Calculated properties

With Boltzmann equation in r²SCAN, with Si's mass set to 72.6, we obtain for Cu2ZnSiSe3S (space group Cm) (temperature: 300, mass of: Si, mass: 72.6) a share of the lattice thermal conductivity that is tunnelling between modes at 300 K by the Boltzmann equation in r2SCAN, with one element's mass changed of 2.21 %, a share of the heat-carrying phonons' scattering that is by four-phonon collisions at 300 K by the Boltzmann equation in r2SCAN, with one element's mass changed of 12.0 %, a free path beyond which half of the heat is carried at 300 K by the Boltzmann equation in r2SCAN, with one element's mass changed of 168.1 nm, a lattice thermal conductivity along a at 300 K by the Boltzmann equation in r2SCAN, with one element's mass changed of 5.78 W/(m K), a lattice thermal conductivity along b at 300 K by the Boltzmann equation in r2SCAN, with one element's mass changed of 5.58 W/(m K) and a lattice thermal conductivity along c at 300 K by the Boltzmann equation in r2SCAN, with one element's mass changed of 5.67 W/(m K).
With Boltzmann equation in r²SCAN+rVV10, with Br's mass set to 35.5, we obtain for PdTeIBr (space group P-1) (temperature: 300, mass of: Br, mass: 35.5) a share of the lattice thermal conductivity that is tunnelling between modes at 300 K by the Boltzmann equation in r2SCAN, with one element's mass changed of 5.00 %, a share of the heat-carrying phonons' scattering that is by four-phonon collisions at 300 K by the Boltzmann equation in r2SCAN, with one element's mass changed of 10.0 %, a free path beyond which half of the heat is carried at 300 K by the Boltzmann equation in r2SCAN, with one element's mass changed of 15.2 nm, a lattice thermal conductivity along a at 300 K by the Boltzmann equation in r2SCAN, with one element's mass changed of 2.20 W/(m K), a lattice thermal conductivity along b at 300 K by the Boltzmann equation in r2SCAN, with one element's mass changed of 2.63 W/(m K) and a lattice thermal conductivity along c at 300 K by the Boltzmann equation in r2SCAN, with one element's mass changed of 0.97 W/(m K).
With Boltzmann equation in r²SCAN, with Te's mass set to 209, we obtain for cadmium telluride (CdTe) (temperature: 300, mass of: Te, mass: 209.0) a share of the lattice thermal conductivity that is tunnelling between modes at 300 K by the Boltzmann equation in r2SCAN, with one element's mass changed of 1.00 %, a share of the heat-carrying phonons' scattering that is by four-phonon collisions at 300 K by the Boltzmann equation in r2SCAN, with one element's mass changed of 37.0 %, a free path beyond which half of the heat is carried at 300 K by the Boltzmann equation in r2SCAN, with one element's mass changed of 241.0 nm, a lattice thermal conductivity along a at 300 K by the Boltzmann equation in r2SCAN, with one element's mass changed of 6.57 W/(m K), a lattice thermal conductivity along b at 300 K by the Boltzmann equation in r2SCAN, with one element's mass changed of 6.57 W/(m K) and a lattice thermal conductivity along c at 300 K by the Boltzmann equation in r2SCAN, with one element's mass changed of 6.57 W/(m K).
With Boltzmann equation in r²SCAN, with In's mass set to 45, we obtain for wolframite InTaO4 (space group P2/c) (temperature: 300, mass of: In, mass: 45.0) a share of the lattice thermal conductivity that is tunnelling between modes at 300 K by the Boltzmann equation in r2SCAN, with one element's mass changed of 2.93 %, a share of the heat-carrying phonons' scattering that is by four-phonon collisions at 300 K by the Boltzmann equation in r2SCAN, with one element's mass changed of 3.4 %, a free path beyond which half of the heat is carried at 300 K by the Boltzmann equation in r2SCAN, with one element's mass changed of 60.9 nm, a lattice thermal conductivity along a at 300 K by the Boltzmann equation in r2SCAN, with one element's mass changed of 12.14 W/(m K), a lattice thermal conductivity along b at 300 K by the Boltzmann equation in r2SCAN, with one element's mass changed of 9.10 W/(m K) and a lattice thermal conductivity along c at 300 K by the Boltzmann equation in r2SCAN, with one element's mass changed of 15.79 W/(m K).
With Boltzmann equation in r²SCAN+rVV10, with Mg's mass set to 65.4, we obtain for MgBeTe2 (space group I-42d) (temperature: 300, mass of: Mg, mass: 65.4) a share of the lattice thermal conductivity that is tunnelling between modes at 300 K by the Boltzmann equation in r2SCAN, with one element's mass changed of 1.04 %, a share of the heat-carrying phonons' scattering that is by four-phonon collisions at 300 K by the Boltzmann equation in r2SCAN, with one element's mass changed of 8.5 %, a free path beyond which half of the heat is carried at 300 K by the Boltzmann equation in r2SCAN, with one element's mass changed of 132.0 nm, a lattice thermal conductivity along a at 300 K by the Boltzmann equation in r2SCAN, with one element's mass changed of 10.27 W/(m K), a lattice thermal conductivity along b at 300 K by the Boltzmann equation in r2SCAN, with one element's mass changed of 10.27 W/(m K) and a lattice thermal conductivity along c at 300 K by the Boltzmann equation in r2SCAN, with one element's mass changed of 8.85 W/(m K).
With Boltzmann equation in r²SCAN+rVV10, with Cd's mass set to 24.3, we obtain for Mg2Cd2Te3Se (space group C2) (temperature: 300, mass of: Cd, mass: 24.3) a share of the lattice thermal conductivity that is tunnelling between modes at 300 K by the Boltzmann equation in r2SCAN, with one element's mass changed of 1.33 %, a share of the heat-carrying phonons' scattering that is by four-phonon collisions at 300 K by the Boltzmann equation in r2SCAN, with one element's mass changed of 18.9 %, a free path beyond which half of the heat is carried at 300 K by the Boltzmann equation in r2SCAN, with one element's mass changed of 131.5 nm, a lattice thermal conductivity along a at 300 K by the Boltzmann equation in r2SCAN, with one element's mass changed of 6.78 W/(m K), a lattice thermal conductivity along b at 300 K by the Boltzmann equation in r2SCAN, with one element's mass changed of 7.01 W/(m K) and a lattice thermal conductivity along c at 300 K by the Boltzmann equation in r2SCAN, with one element's mass changed of 6.50 W/(m K).
With Boltzmann equation in r²SCAN, with Ba's mass set to 24, we obtain for barium nickelate (BaNiO3) (space group P63cm) (temperature: 300, grain: 20, mass of: Ba, mass: 24.0) a share of the lattice thermal conductivity that is tunnelling between modes at 300 K by the Boltzmann equation in r2SCAN, with one element's mass changed of 7.99 %, a share of the heat-carrying phonons' scattering that is by four-phonon collisions at 300 K by the Boltzmann equation in r2SCAN, with one element's mass changed of 14.0 %, a free path beyond which half of the heat is carried at 300 K by the Boltzmann equation in r2SCAN, with one element's mass changed of 15.9 nm, a lattice thermal conductivity along a at 300 K by the Boltzmann equation in r2SCAN, with one element's mass changed of 4.12 W/(m K), a lattice thermal conductivity along b at 300 K by the Boltzmann equation in r2SCAN, with one element's mass changed of 4.12 W/(m K) and a lattice thermal conductivity along c at 300 K by the Boltzmann equation in r2SCAN, with one element's mass changed of 28.26 W/(m K).
Calculations on chalcopyrite ZnSnP2 (space group I-42d) (temperature: 300, grain: 20, mass of: Sn, mass: 72.6) with Boltzmann equation in r²SCAN, with Sn's mass set to 72.6 yield a share of the lattice thermal conductivity that is tunnelling between modes at 300 K by the Boltzmann equation in r2SCAN, with one element's mass changed of 0.78 %, a share of the heat-carrying phonons' scattering that is by four-phonon collisions at 300 K by the Boltzmann equation in r2SCAN, with one element's mass changed of 11.7 %, a free path beyond which half of the heat is carried at 300 K by the Boltzmann equation in r2SCAN, with one element's mass changed of 383.3 nm, a lattice thermal conductivity along a at 300 K by the Boltzmann equation in r2SCAN, with one element's mass changed of 37.56 W/(m K), a lattice thermal conductivity along b at 300 K by the Boltzmann equation in r2SCAN, with one element's mass changed of 37.56 W/(m K) and a lattice thermal conductivity along c at 300 K by the Boltzmann equation in r2SCAN, with one element's mass changed of 37.36 W/(m K).
With Boltzmann equation in r²SCAN, with Ga's mass set to 27, we obtain for GaSiO3 (space group P-31m) (temperature: 300, mass of: Ga, mass: 27.0) a share of the lattice thermal conductivity that is tunnelling between modes at 300 K by the Boltzmann equation in r2SCAN, with one element's mass changed of 0.93 %, a share of the heat-carrying phonons' scattering that is by four-phonon collisions at 300 K by the Boltzmann equation in r2SCAN, with one element's mass changed of 2.1 %, a free path beyond which half of the heat is carried at 300 K by the Boltzmann equation in r2SCAN, with one element's mass changed of 207.3 nm, a lattice thermal conductivity along a at 300 K by the Boltzmann equation in r2SCAN, with one element's mass changed of 79.64 W/(m K), a lattice thermal conductivity along b at 300 K by the Boltzmann equation in r2SCAN, with one element's mass changed of 79.64 W/(m K) and a lattice thermal conductivity along c at 300 K by the Boltzmann equation in r2SCAN, with one element's mass changed of 34.52 W/(m K).
Calculations on GaSbO4 (space group P21/c) (temperature: 300, mass of: Ga, mass: 121.8) with Boltzmann equation in r²SCAN, with Ga's mass set to 121.8 yield a share of the lattice thermal conductivity that is tunnelling between modes at 300 K by the Boltzmann equation in r2SCAN, with one element's mass changed of 1.54 %, a share of the heat-carrying phonons' scattering that is by four-phonon collisions at 300 K by the Boltzmann equation in r2SCAN, with one element's mass changed of 6.1 %, a free path beyond which half of the heat is carried at 300 K by the Boltzmann equation in r2SCAN, with one element's mass changed of 39.9 nm, a lattice thermal conductivity along a at 300 K by the Boltzmann equation in r2SCAN, with one element's mass changed of 17.63 W/(m K), a lattice thermal conductivity along b at 300 K by the Boltzmann equation in r2SCAN, with one element's mass changed of 15.27 W/(m K) and a lattice thermal conductivity along c at 300 K by the Boltzmann equation in r2SCAN, with one element's mass changed of 19.50 W/(m K).
Calculations on AlSiO3 (space group P-31m) (temperature: 300, grain: 20, mass of: Si, mass: 70.8) with Boltzmann equation in r²SCAN, with Si's mass set to 70.8 yield a share of the lattice thermal conductivity that is tunnelling between modes at 300 K by the Boltzmann equation in r2SCAN, with one element's mass changed of 1.00 %, a share of the heat-carrying phonons' scattering that is by four-phonon collisions at 300 K by the Boltzmann equation in r2SCAN, with one element's mass changed of 2.0 %, a free path beyond which half of the heat is carried at 300 K by the Boltzmann equation in r2SCAN, with one element's mass changed of 183.3 nm, a lattice thermal conductivity along a at 300 K by the Boltzmann equation in r2SCAN, with one element's mass changed of 59.13 W/(m K), a lattice thermal conductivity along b at 300 K by the Boltzmann equation in r2SCAN, with one element's mass changed of 59.13 W/(m K) and a lattice thermal conductivity along c at 300 K by the Boltzmann equation in r2SCAN, with one element's mass changed of 41.56 W/(m K).
Calculations on HgZnTeSe (space group R3m) (temperature: 300, mass of: Hg, mass: 112.4) with Boltzmann equation in r²SCAN+rVV10, with Hg's mass set to 112.4 yield a share of the lattice thermal conductivity that is tunnelling between modes at 300 K by the Boltzmann equation in r2SCAN, with one element's mass changed of 5.61 %, a share of the heat-carrying phonons' scattering that is by four-phonon collisions at 300 K by the Boltzmann equation in r2SCAN, with one element's mass changed of 37.9 %, a free path beyond which half of the heat is carried at 300 K by the Boltzmann equation in r2SCAN, with one element's mass changed of 11.8 nm, a lattice thermal conductivity along a at 300 K by the Boltzmann equation in r2SCAN, with one element's mass changed of 1.86 W/(m K), a lattice thermal conductivity along b at 300 K by the Boltzmann equation in r2SCAN, with one element's mass changed of 1.86 W/(m K) and a lattice thermal conductivity along c at 300 K by the Boltzmann equation in r2SCAN, with one element's mass changed of 1.34 W/(m K).